Calculated properties

r2SCAN+rVV10 predicts that δ-GeS2 (No. 142) (temp. 600 K) has a third- to second-order force ratio F_3/F_2 in percent at classical thermal displacements of 22, a percentage share of four-phonon interactions in the scattering of heat-conducting phonons of 17 and a tunnelling contribution as a percentage of thermal conductivity of 24.